Relaxed structures from a DFT study of the etch step *Ni + *Cl → NiCl(g) (the Ni is an adatom, and takes Cl from the terrace) on Ni(111) with 1.2 Cl per nm² on its terrace

They can include metastable forms and reference structures, such as a clean host or a free molecule. Learned potentials proposed many of the starting structures, and made any amorphous part.

A slab (ClNi65, net moment 50.9 μB), relaxed in r2SCAN+rVV10 with the first 32 atoms held:
66
Lattice="9.8011 0 0 -4.9006 8.488 0 0 0 20" pbc="T T F"
Ni 0 1.415 6
Ni 2.45 1.415 6
Ni 4.901 1.415 6
Ni 7.351 1.415 6
Ni -1.225 3.537 6
Ni 1.225 3.537 6
Ni 3.675 3.537 6
Ni 6.126 3.537 6
Ni -2.45 5.659 6
Ni 0 5.659 6
Ni 2.45 5.659 6
Ni 4.901 5.659 6
Ni -3.675 7.781 6
Ni -1.225 7.781 6
Ni 1.225 7.781 6
Ni 3.675 7.781 6
Ni 1.225 0.707 8.001
Ni 3.675 0.707 8.001
Ni 6.126 0.707 8.001
Ni 8.576 0.707 8.001
Ni 0 2.829 8.001
Ni 2.45 2.829 8.001
Ni 4.901 2.829 8.001
Ni 7.351 2.829 8.001
Ni -1.225 4.951 8.001
Ni 1.225 4.951 8.001
Ni 3.675 4.951 8.001
Ni 6.126 4.951 8.001
Ni -2.45 7.073 8.001
Ni 0 7.073 8.001
Ni 2.45 7.073 8.001
Ni 4.901 7.073 8.001
Ni 0.008 0 9.995
Ni 2.45 0 9.996
Ni -1.2 2.115 10.032
Ni 1.23 2.12 10.001
Ni 3.658 2.115 10.033
Ni 6.13 2.12 9.986
Ni -2.442 4.239 9.989
Ni 0.008 4.24 9.981
Ni 2.451 4.24 9.98
Ni 4.901 4.239 9.989
Ni -3.671 6.382 10.025
Ni -1.221 6.363 9.986
Ni 1.23 6.358 9.985
Ni 3.68 6.364 9.985
Ni 0.004 8.481 9.998
Ni 2.456 8.482 9.997
Ni -0.029 1.429 12.022
Ni 2.491 1.43 12.026
Ni 4.921 1.412 11.981
Ni 7.341 1.413 11.979
Ni -1.231 3.542 11.993
Ni 3.692 3.542 11.995
Ni 6.131 3.532 11.975
Ni 1.231 3.56 11.972
Ni -2.441 5.641 11.972
Ni 4.902 5.642 11.973
Ni -0.009 5.663 11.978
Ni 2.472 5.664 11.978
Ni -3.67 7.731 12.018
Ni -1.187 7.76 11.96
Ni 1.231 7.778 12.001
Ni 3.649 7.759 11.961
Cl 1.229 0.679 13.8
Ni 1.232 4.991 13.766

A slab (ClNi65, net moment 51 μB), relaxed in r2SCAN+rVV10 with the first 32 atoms held:
66
Lattice="9.8011 0 0 -4.9006 8.488 0 0 0 20" pbc="T T F"
Ni 0 1.415 6
Ni 2.45 1.415 6
Ni 4.901 1.415 6
Ni 7.351 1.415 6
Ni -1.225 3.537 6
Ni 1.225 3.537 6
Ni 3.675 3.537 6
Ni 6.126 3.537 6
Ni -2.45 5.659 6
Ni 0 5.659 6
Ni 2.45 5.659 6
Ni 4.901 5.659 6
Ni -3.675 7.781 6
Ni -1.225 7.781 6
Ni 1.225 7.781 6
Ni 3.675 7.781 6
Ni 1.225 0.707 8.001
Ni 3.675 0.707 8.001
Ni 6.126 0.707 8.001
Ni 8.576 0.707 8.001
Ni 0 2.829 8.001
Ni 2.45 2.829 8.001
Ni 4.901 2.829 8.001
Ni 7.351 2.829 8.001
Ni -1.225 4.951 8.001
Ni 1.225 4.951 8.001
Ni 3.675 4.951 8.001
Ni 6.126 4.951 8.001
Ni -2.45 7.073 8.001
Ni 0 7.073 8.001
Ni 2.45 7.073 8.001
Ni 4.901 7.073 8.001
Ni 2.463 0.006 10.003
Ni 4.898 0 9.999
Ni -1.219 2.121 9.985
Ni 1.253 2.111 10.023
Ni 3.677 2.119 10.004
Ni 6.108 2.11 10.026
Ni -2.444 4.24 9.988
Ni 0.009 4.239 9.981
Ni 2.454 4.237 9.971
Ni 4.901 4.239 9.987
Ni -1.211 6.377 10.035
Ni 1.228 6.363 9.985
Ni 3.679 6.361 9.99
Ni 6.126 6.36 10
Ni -4.891 8.487 9.992
Ni 2.45 8.484 9.991
Ni -0.013 1.411 11.975
Ni 2.417 1.436 12.05
Ni 4.941 1.43 12.029
Ni 7.368 1.414 11.977
Ni -1.227 3.531 11.971
Ni 1.206 3.535 11.974
Ni 6.141 3.543 11.978
Ni 3.69 3.565 11.966
Ni -2.454 5.638 11.983
Ni 0.011 5.641 11.987
Ni 2.456 5.682 11.966
Ni 4.904 5.657 11.991
Ni -1.222 7.728 12.024
Ni -3.704 7.758 11.967
Ni 1.263 7.767 11.962
Ni 3.683 7.786 11.979
Cl 3.703 0.663 13.815
Ni 2.44 4.285 13.759

A slab (ClNi65, net moment 50.9 μB), relaxed in r2SCAN+rVV10 with the first 32 atoms held:
66
Lattice="9.8011 0 0 -4.9006 8.488 0 0 0 20" pbc="T T F"
Ni 0 1.415 6
Ni 2.45 1.415 6
Ni 4.901 1.415 6
Ni 7.351 1.415 6
Ni -1.225 3.537 6
Ni 1.225 3.537 6
Ni 3.675 3.537 6
Ni 6.126 3.537 6
Ni -2.45 5.659 6
Ni 0 5.659 6
Ni 2.45 5.659 6
Ni 4.901 5.659 6
Ni -3.675 7.781 6
Ni -1.225 7.781 6
Ni 1.225 7.781 6
Ni 3.675 7.781 6
Ni 1.225 0.707 8.001
Ni 3.675 0.707 8.001
Ni 6.126 0.707 8.001
Ni 8.576 0.707 8.001
Ni 0 2.829 8.001
Ni 2.45 2.829 8.001
Ni 4.901 2.829 8.001
Ni 7.351 2.829 8.001
Ni -1.225 4.951 8.001
Ni 1.225 4.951 8.001
Ni 3.675 4.951 8.001
Ni 6.126 4.951 8.001
Ni -2.45 7.073 8.001
Ni 0 7.073 8.001
Ni 2.45 7.073 8.001
Ni 4.901 7.073 8.001
Ni 0.001 0.014 10.033
Ni 2.451 0.001 9.991
Ni -1.215 2.122 10
Ni 1.225 2.129 10.006
Ni 3.676 2.125 9.986
Ni 6.133 2.126 9.997
Ni -2.432 4.229 10.033
Ni 0.011 4.232 10.006
Ni 2.436 4.23 10.016
Ni 4.902 4.244 9.973
Ni -1.22 6.357 9.992
Ni 1.232 6.358 9.986
Ni 3.68 6.36 9.973
Ni 6.126 6.361 9.978
Ni 0.007 8.487 9.999
Ni 2.462 8.483 9.997
Ni 0.005 1.366 12.028
Ni 2.491 1.388 11.959
Ni 4.905 1.408 11.979
Ni 7.321 1.391 11.968
Ni 3.697 3.519 11.973
Ni 6.118 3.536 11.996
Ni -1.258 3.555 12.026
Ni -2.45 5.67 11.972
Ni 0.003 5.698 11.96
Ni 2.451 5.676 11.972
Ni 4.923 5.665 11.97
Ni -3.66 7.766 11.973
Ni -1.22 7.778 11.98
Ni 1.227 7.779 11.979
Ni 3.677 7.764 12
Ni 1.275 3.559 12.069
Cl -0.018 2.811 13.812
Ni 3.687 4.956 13.753

A slab (ClNi65, net moment 51.2 μB), relaxed in r2SCAN+rVV10 with the first 32 atoms held:
66
Lattice="9.8011 0 0 -4.9006 8.488 0 0 0 20" pbc="T T F"
Ni 0 1.415 6
Ni 2.45 1.415 6
Ni 4.901 1.415 6
Ni 7.351 1.415 6
Ni -1.225 3.537 6
Ni 1.225 3.537 6
Ni 3.675 3.537 6
Ni 6.126 3.537 6
Ni -2.45 5.659 6
Ni 0 5.659 6
Ni 2.45 5.659 6
Ni 4.901 5.659 6
Ni -3.675 7.781 6
Ni -1.225 7.781 6
Ni 1.225 7.781 6
Ni 3.675 7.781 6
Ni 1.225 0.707 8.001
Ni 3.675 0.707 8.001
Ni 6.126 0.707 8.001
Ni 8.576 0.707 8.001
Ni 0 2.829 8.001
Ni 2.45 2.829 8.001
Ni 4.901 2.829 8.001
Ni 7.351 2.829 8.001
Ni -1.225 4.951 8.001
Ni 1.225 4.951 8.001
Ni 3.675 4.951 8.001
Ni 6.126 4.951 8.001
Ni -2.45 7.073 8.001
Ni 0 7.073 8.001
Ni 2.45 7.073 8.001
Ni 4.901 7.073 8.001
Ni 2.456 0.003 9.989
Ni -1.214 2.116 9.998
Ni 1.238 2.113 9.985
Ni 3.674 2.113 9.985
Ni 6.127 2.116 9.999
Ni -2.445 4.241 9.992
Ni 0.006 4.244 9.977
Ni 2.456 4.249 9.993
Ni 4.906 4.244 9.977
Ni -3.675 6.366 9.999
Ni -1.214 6.366 9.999
Ni 1.245 6.352 10.024
Ni 3.667 6.353 10.025
Ni -4.896 8.482 9.998
Ni 0.007 8.482 9.998
Ni 2.456 8.481 9.996
Ni 1.191 3.511 11.924
Ni 3.724 3.511 11.923
Ni 0.005 1.403 11.999
Ni 2.457 1.423 12.02
Ni 4.91 1.403 11.997
Ni 7.358 1.412 11.982
Ni -1.228 3.532 11.971
Ni 6.143 3.532 11.971
Ni -2.443 5.658 11.981
Ni -0.013 5.655 11.971
Ni 4.928 5.655 11.971
Ni -3.664 7.783 11.979
Ni -1.223 7.783 11.978
Ni 1.229 7.784 11.981
Ni 3.686 7.785 11.983
Ni 2.457 5.644 12.137
Ni 2.459 3.213 13.776
Cl 2.461 5.289 14.44

A slab (ClNi65, net moment 51.3 μB), relaxed in r2SCAN+rVV10 with the first 32 atoms held:
66
Lattice="9.8011 0 0 -4.9006 8.488 0 0 0 20" pbc="T T F"
Ni 0 1.415 6
Ni 2.45 1.415 6
Ni 4.901 1.415 6
Ni 7.351 1.415 6
Ni -1.225 3.537 6
Ni 1.225 3.537 6
Ni 3.675 3.537 6
Ni 6.126 3.537 6
Ni -2.45 5.659 6
Ni 0 5.659 6
Ni 2.45 5.659 6
Ni 4.901 5.659 6
Ni -3.675 7.781 6
Ni -1.225 7.781 6
Ni 1.225 7.781 6
Ni 3.675 7.781 6
Ni 1.225 0.707 8.001
Ni 3.675 0.707 8.001
Ni 6.126 0.707 8.001
Ni 8.576 0.707 8.001
Ni 0 2.829 8.001
Ni 2.45 2.829 8.001
Ni 4.901 2.829 8.001
Ni 7.351 2.829 8.001
Ni -1.225 4.951 8.001
Ni 1.225 4.951 8.001
Ni 3.675 4.951 8.001
Ni 6.126 4.951 8.001
Ni -2.45 7.073 8.001
Ni 0 7.073 8.001
Ni 2.45 7.073 8.001
Ni 4.901 7.073 8.001
Ni 2.454 0 9.999
Ni -1.214 2.121 9.995
Ni 1.234 2.13 9.999
Ni 3.683 2.114 9.975
Ni 6.131 2.124 9.993
Ni -2.441 4.242 10.001
Ni 0.018 4.238 10
Ni 2.452 4.239 9.972
Ni 4.906 4.251 10.008
Ni -1.218 6.359 9.999
Ni 1.227 6.367 9.974
Ni 3.69 6.357 10.007
Ni 6.117 6.354 10.025
Ni -4.892 8.487 10.001
Ni 0.006 8.485 9.989
Ni 2.461 8.482 9.993
Ni 3.692 3.493 11.919
Ni 2.428 5.684 11.918
Ni 0.014 1.423 11.983
Ni 2.462 1.408 11.986
Ni 4.913 1.405 11.969
Ni 7.363 1.414 11.981
Ni -1.204 3.533 11.982
Ni 1.247 3.541 12.033
Ni 6.154 3.521 11.979
Ni -2.428 5.655 11.981
Ni 0.008 5.66 11.984
Ni -3.66 7.79 11.983
Ni -1.215 7.779 11.979
Ni 1.23 7.784 11.968
Ni 3.683 7.801 11.978
Ni 4.908 5.655 12.135
Ni 2.871 4.481 13.777
Cl 4.669 5.512 14.454

A slab (ClNi65, net moment 51.3 μB), relaxed in r2SCAN+rVV10 with the first 32 atoms held:
66
Lattice="9.8011 0 0 -4.9006 8.488 0 0 0 20" pbc="T T F"
Ni 0 1.415 6
Ni 2.45 1.415 6
Ni 4.901 1.415 6
Ni 7.351 1.415 6
Ni -1.225 3.537 6
Ni 1.225 3.537 6
Ni 3.675 3.537 6
Ni 6.126 3.537 6
Ni -2.45 5.659 6
Ni 0 5.659 6
Ni 2.45 5.659 6
Ni 4.901 5.659 6
Ni -3.675 7.781 6
Ni -1.225 7.781 6
Ni 1.225 7.781 6
Ni 3.675 7.781 6
Ni 1.225 0.707 8.001
Ni 3.675 0.707 8.001
Ni 6.126 0.707 8.001
Ni 8.576 0.707 8.001
Ni 0 2.829 8.001
Ni 2.45 2.829 8.001
Ni 4.901 2.829 8.001
Ni 7.351 2.829 8.001
Ni -1.225 4.951 8.001
Ni 1.225 4.951 8.001
Ni 3.675 4.951 8.001
Ni 6.126 4.951 8.001
Ni -2.45 7.073 8.001
Ni 0 7.073 8.001
Ni 2.45 7.073 8.001
Ni 4.901 7.073 8.001
Ni 0.005 0.002 9.994
Ni 4.902 0.009 9.999
Ni 7.351 -0.001 9.995
Ni -1.222 2.12 10.001
Ni 1.231 2.129 10.009
Ni 3.684 2.117 9.972
Ni 6.119 2.116 9.999
Ni -2.447 4.237 9.998
Ni 0.02 4.232 10.025
Ni 2.447 4.236 10.008
Ni 4.91 4.245 9.974
Ni -3.67 6.363 9.989
Ni -1.218 6.366 9.999
Ni 1.228 6.364 10.001
Ni 3.676 6.36 9.994
Ni -2.447 8.48 9.974
Ni 2.447 1.37 11.919
Ni 3.713 3.561 11.919
Ni -0.015 1.398 11.981
Ni 4.892 1.42 12.032
Ni 7.342 1.41 11.982
Ni -1.233 3.533 11.981
Ni 6.132 3.538 11.985
Ni -2.447 5.656 11.978
Ni -0.002 5.667 11.981
Ni 2.457 5.68 11.981
Ni 4.91 5.662 11.969
Ni -3.674 7.771 11.968
Ni -1.223 7.775 11.985
Ni 1.224 7.789 11.982
Ni 3.676 7.78 11.982
Ni 1.232 3.533 12.136
Ni 3.266 2.357 13.78
Cl 1.476 3.403 14.453
